{"compound": "Ba2ZrTiSe6", "space_group": "P-3m1", "system": "at 3 GPa", "method": "RPBE", "electronic DOS in a window of about ±0.2 eV centered on the Fermi energy [states/eV per atom]": 0.309}
{"compound": "CaIrSi3", "space_group": "#107", "method": "DFT (PBEsol)", "electronic DOS in a window of about ±0.2 eV centered on the Fermi energy [states/eV per atom]": 0.374, "direction-averaged Drude plasma frequency [eV]": 4.400, "intraband plasma frequency ωp (E ∥ ab) [eV]": 4.183, "Drude plasma energy ħω_p along the c axis [eV]": 4.805, "bulk resistivity × MFP, directional mean [10⁻¹⁶ Ω m²]": 15.55, "in-plane ρλ product [10⁻¹⁶ Ω m²]": 17.25}
{"compound": "HfTiN2", "space_group": "#187", "method": "rSCAN", "electronic DOS in a window of about ±0.2 eV centered on the Fermi energy [states/eV per atom]": 0.275}
{"compound": "cubic vanadium carbide", "system": "-1% biaxial strain in the (001) plane", "method": "DFT (r2SCAN)", "electronic DOS in a window of about ±0.2 eV centered on the Fermi energy [states/eV per atom]": 0.530, "⟨vF⟩ [10⁵ m/s]": 4.958, "total energy per atom referenced to zero strain [meV atom⁻¹]": 4.373, "average of the two in-plane principal stresses (tension taken as positive) [GPa]": -7.957}
{"compound": "Ga2SeTe2", "space_group": "#166", "method": "revPBE+D3", "electronic DOS in a window of about ±0.2 eV centered on the Fermi energy [states/eV per atom]": 0.373}
{"compound": "HfZrN2", "space_group": "Pmmn", "system": "-2% biaxial strain in the (001) plane", "method": "DFT (PBEsol)", "electronic DOS in a window of about ±0.2 eV centered on the Fermi energy [states/eV per atom]": 0.235, "total energy per atom referenced to zero strain [meV atom⁻¹]": 18.22, "average of the two in-plane principal stresses (tension taken as positive) [GPa]": -13.01}
{"compound": "ZrPtGe2", "space_group": "#31", "system": "+1.5% shear strain between [010] and [100]", "method": "SCAN", "electronic DOS in a window of about ±0.2 eV centered on the Fermi energy [states/eV per atom]": 0.390, "total energy per atom referenced to zero strain [meV atom⁻¹]": 0.823, "σ_shear [GPa]": 0.999}
{"compound": "Hg2PBr", "space_group": "#160", "system": "+3% biaxial strain in the (0001) plane", "method": "PBE+D3(BJ)", "electronic DOS in a window of about ±0.2 eV centered on the Fermi energy [states/eV per atom]": 0.114, "total energy per atom referenced to zero strain [meV atom⁻¹]": 13.76, "average of the two in-plane principal stresses (tension taken as positive) [GPa]": 2.339}
{"compound": "Mg5Pb", "space_group": "#155", "method": "PW91", "remark": "doubtful", "electronic DOS in a window of about ±0.2 eV centered on the Fermi energy [states/eV per atom]": 0.477}
{"compound": "GaAl", "space_group": "#166", "method": "DFT (PBEsol)", "electronic DOS in a window of about ±0.2 eV centered on the Fermi energy [states/eV per atom]": 0.399}
{"compound": "ScNbPSe2", "space_group": "#160", "method": "optB88-vdW", "electronic DOS in a window of about ±0.2 eV centered on the Fermi energy [states/eV per atom]": 0.464}
{"compound": "TiMoN2", "space_group": "P63/mmc", "system": "+1% biaxial strain in the (0001) plane", "method": "DFT (LDA)", "electronic DOS in a window of about ±0.2 eV centered on the Fermi energy [states/eV per atom]": 0.427, "total energy per atom referenced to zero strain [meV atom⁻¹]": 4.137, "average of the two in-plane principal stresses (tension taken as positive) [GPa]": 6.926}
{"compound": "C15 TaV2", "space_group": "Fd-3m", "method": "vdW-DF2", "electronic DOS in a window of about ±0.2 eV centered on the Fermi energy [states/eV per atom]": 1.234}
{"compound": "Fe4Co5Pd", "space_group": "#65", "method": "DFT (PBE)", "electronic DOS in a window of about ±0.2 eV centered on the Fermi energy [states/eV per atom]": 0.895, "spin polarisation of the electronic states near the Fermi level [%]": -62.98, "largest atomic spin magnetic moment [μB]": 2.621}
{"compound": "δ2-molybdenum mononitride", "system": "+0.75% biaxial strain in the (0001) plane", "method": "DFT (LDA)", "electronic DOS in a window of about ±0.2 eV centered on the Fermi energy [states/eV per atom]": 0.454, "⟨vF⟩ [10⁵ m/s]": 7.074}
{"compound": "LaPdSn", "space_group": "F-43m", "method": "DFT (r2SCAN)", "electronic DOS in a window of about ±0.2 eV centered on the Fermi energy [states/eV per atom]": 1.698, "⟨vF⟩ [10⁵ m/s]": 1.948}
{"compound": "VReS4", "space_group": "P-6m2", "system": "+3% biaxial strain in the (0001) plane", "method": "PBE+D3(BJ)", "electronic DOS in a window of about ±0.2 eV centered on the Fermi energy [states/eV per atom]": 0.891, "total energy per atom referenced to zero strain [meV atom⁻¹]": 11.53, "average of the two in-plane principal stresses (tension taken as positive) [GPa]": 4.308}
{"compound": "Ce3In", "space_group": "#221", "method": "WC", "electronic DOS in a window of about ±0.2 eV centered on the Fermi energy [states/eV per atom]": 3.259, "⟨vF⟩ [10⁵ m/s]": 1.251, "spin polarisation of the electronic states near the Fermi level [%]": 32.24, "largest atomic spin magnetic moment [μB]": 0.547}
{"compound": "LiAu3", "space_group": "#221", "method": "DFT (PBE)", "remark": "doubtful", "electronic DOS in a window of about ±0.2 eV centered on the Fermi energy [states/eV per atom]": 0.274}
{"compound": "Ni5Si3", "space_group": "#65", "method": "DFT (PBEsol)", "electronic DOS in a window of about ±0.2 eV centered on the Fermi energy [states/eV per atom]": 0.443}
{"compound": "YHfRu2", "space_group": "#123", "method": "revTPSS", "electronic DOS in a window of about ±0.2 eV centered on the Fermi energy [states/eV per atom]": 0.403, "⟨vF⟩ [10⁵ m/s]": 6.980}
{"compound": "Au3Ga3Bi2", "space_group": "#25", "system": "on the lattice of Au3Ga3Sb2", "method": "DFT (PBEsol)", "electronic DOS in a window of about ±0.2 eV centered on the Fermi energy [states/eV per atom]": 0.403}
{"compound": "SrInVO4", "space_group": "I4mm", "method": "DFT (PBEsol)", "electronic DOS in a window of about ±0.2 eV centered on the Fermi energy [states/eV per atom]": 0.263}
{"compound": "scandium monotelluride", "space_group": "#194", "system": "+3% uniaxial strain along [11-20], other dimensions held", "method": "DFT (r2SCAN)", "electronic DOS in a window of about ±0.2 eV centered on the Fermi energy [states/eV per atom]": 0.596, "total energy per atom referenced to zero strain [meV atom⁻¹]": 6.373, "uniaxial stress (tension positive) [GPa]": 2.726}